Calculated properties

Formula  Symmetry  Case  Theory  Remark  Result
HfMoCr4  F-43m  neutral Hf vacancy, 24-atom cell, from the pure elements  HSE06  doubtful: it includes the strain energy of another functional's geometry  formation energy 4.29 eV
AgGa2Pt2  P4/mbm  (100)-oriented surface, thickness t = 3.7 Å  TASK  -  density of states within about 0.2 eV of the Fermi level 0.409 states/eV per atom
delta1-MoN  -  point defect Sc_Mo, doped with 5.56% scandium  r²SCAN  -  lattice constant a 2.870 Å; lattice constant c 2.836 Å; mean distance from the doped site to its 6 nearest neighbours 2.211 Å; change in volume per atom 0.374 %
Al4AsInPSb3  Cm  -  PBEsol  doubtful  hole mass (harmonic mean over directions) 0.178 m_e
BiSn4Te5  I4/m  -  LDA  -  density of states within about 0.4 eV of the Fermi level 0.397 states/eV per atom
NbRh4Al5  P4/mmm  (110) surface, 8.3 Å film  PBEsol  -  density of states within about 0.2 eV of the Fermi level 0.502 states/eV per atom
Cu2Ni3Ge2  R-3m  (0001) surface, 12.3 Å film  HSE06  -  work function 4.11 eV
AlBaNbO5  C2/c  -  r²SCAN  doubtful  hole mass (harmonic mean over directions) 1.988 m_e
NbS8Zr3  R-3m  -  PBEsol+DMFT  -  largest lasting moment of a d shell in the paramagnet 0.288 μB; largest instantaneous moment of a d shell 1.670 μB; mass enhancement of the quasiparticles 1.123
Ge2Ir2Sr  I4/mmm  (100)-oriented surface, thickness t = 8.4 Å  r²SCAN+SOC  doubtful  work function 3.99 eV
NiO3Pt  R-3  point defect Cl_O, site fraction 1/24  r²SCAN0  not the ground state  calculated gap between filled and empty levels 2.844 eV; net spin moment of the cell 15 μB; largest spin moment on one atom 1.773 μB
Ru2Si  Pnma  point defect Pb_Ru (site 2 of 2), site fraction 1/16  AM05  -  density of states within about 0.4 eV of the Fermi level 0.756 states/eV per atom
ScAgGa  P31m  Pt substituting for Ag (next to 3 Ga and 6 Sc), 1 in 9  PBEsol  -  density of states within about 0.4 eV of the Fermi level 0.445 states/eV per atom
Ge2LuMn2  I4/mmm  (100)-oriented surface, thickness t = 3.8 Å  PET-OMat-S (machine-learned potential)  -  surface energy 1.54 J/m²
Bi2CsNiRb  Cmcm  -  PBEsol  -  energy of mixing from Cs2NiBi2 and Rb2NiBi2 in the Cmcm structure -8.282 meV/atom
Ag2GeHgSSe3  Cm  (010)-oriented surface, thickness t = 16.6 Å  MS-B86bl  -  electron affinity 4.97 eV